Calculated properties

With G0W0 with the Bethe-Salpeter equation (from r2SCAN), we obtain for Na2SiTeO6 (R3) a lowest direct exciton energy (G0W0+BSE) of 5.54 eV and a theoretical electron–hole binding energy counted in the optical gap E_opt of 1.19 eV.